The reaction Zr* + DME(g) → Zr(DME)* (DME = 1,2-dimethoxyethane) at a top Zr atom (originally bonded to 6 F; already out on the surface, 6.4 Å from its lattice site) on fluorinated (-111) surface of monoclinic ZrO2 with 18.0 F atoms per nm² (in a rebuilt form of the surface, 1.33 nm² cell) was studied in HSE06-D3(BJ)//r2SCAN+rVV10 (remark: not checked against measurements; includes a rearrangement of the surface; the surface has many rebuilt forms, and lower ones may exist; the surface is metastable, as it has a lower form), where its reaction energy of ligand uptake equals -2.13 eV.
Within RPBE//r2SCAN+rVV10, the reaction Sn* + pyridine(g) → Sn(py)* (py = pyridine) at a top Sn atom (originally bonded to 5 O and 1 F) on fluorinated (110) surface of rutile SnO2 bearing 9.3 F atoms per nm² (1.29 nm² cell) (remark: not checked against measurements; a state may be metastable; sensitive to the slab's thickness) is found to have a reaction energy of ligand uptake of 1.56 eV.